Calculated properties

| Crystal | Symmetry | Method | CIE 1976 lightness | Redness (a*) | b* | C*_ab |
|---|---|---|---|---|---|---|
| Y3SnS2 | P-3m1, no. 164 | r2SCAN | 70 | 3 | 9 | 9 |
| Ag5SnSe6 | C2/m, no. 12 | r2SCAN | 60 | 12 | 8 | 14 |
| La2MgAg3Ga4 | P-4m2, no. 115 | r2SCAN | 78 | 2 | 5 | 5 |
| LaPdSn2 | Cmcm, no. 63 | r2SCAN | 75 | 2 | 1 | 2 |
| Zr3NiIr2Zn2Al | Amm2, no. 38 | r2SCAN | 80 | -2 | 2 | 3 |
| K2CdTl3 | Cm | r2SCAN | 77 | 1 | -6 | 6 |
| La4Te3 | I-43d, no. 220 | r2SCAN+rVV10 | 73 | 16 | 37 | 40 |
| La8P3Te4S | R-3m | r2SCAN+rVV10 | 54 | -9 | -7 | 11 |
| Sr2CaN | Immm, no. 71 | r2SCAN+rVV10 | 52 | -2 | -5 | 5 |
| Mg3Ag3Sn | P6_3/m, no. 176 | r2SCAN | 90 | -1 | 0.00 | 1 |
| LaPdP | P6_3/mmc, no. 194 | r2SCAN | 73 | 1 | 9 | 9 |
| ZnGa3Sn | P21/m | r2SCAN | 92 | 0.00 | 1 | 1 |